HSE06 gives Na5RuO4 [C2/m, #12] a mean separation ⟨d⟩ between sodium and its 4 closest neighbors of 2.323 Å.